With DFT-HSE06, we obtain for Ba3SrTa2O9 (P-3m1) (-1% biaxial strain in the (0001) plane) a calculated smallest direct gap of 5.076 eV.

With TASK, we obtain for Mg₃SnTe₄ (No. 123) a calculated smallest direct gap of 0.789 eV.